First-principles data

r2SCAN molecular dynamics run on α-cristobalite SiO2(101) with 4.9 Si-H per nm², recoil ejection of SiH from the surface, individual trajectory after a 23.13 eV surface-normal kick toward the vacuum on SiH as a whole, linked to the slab by 3 Si–O bonds, its Si located 1.35 Å below the uppermost atom, 1.63 nm² cell at 0 K finished: potential energy gain after 4.42 fs = 3.00 eV, potential energy gain after 9.01 fs = 8.10 eV, potential energy gain after 14.61 fs = 12.49 eV, potential energy gain after 21.82 fs = 14.83 eV, potential energy gain after 30.76 fs = 15.72 eV, potential energy gain after 42.21 fs = 16.99 eV
r2SCAN molecular dynamics run on pristine Pt(111), one impact of a neutral 4 eV Xe atom, target at 0 K, bombarded at 45° to the normal, line of incidence 1.53 and 1.54 Å from two Pt atoms in the top surface plane, depth zero at the highest host atom, negative on the vacuum side (remark: one trajectory, not a mean) finished: potential energy gain after 148.3 fs = 1.57 eV, potential energy gain after 172.3 fs = 1.18 eV, potential energy gain after 244.3 fs = 0.94 eV, potential energy gain after 316.3 fs = 0.72 eV, potential energy gain after 352.3 fs = 0.55 eV, potential energy gain after 424.3 fs = 0.56 eV